Crystal & Space group & Functional & Result \\
\hline
Be2CoBr6 & C2/c & r²SCAN+U+rVV10 & hole effective mass along a* 2.3 m_0; mh* along b 3.8 m_0; hole effective mass along the c axis 14 m_0 \\
bismuth nickel oxide & R-3 & r²SCAN+U & elastic stiffness constant C15 10.1 GPa \\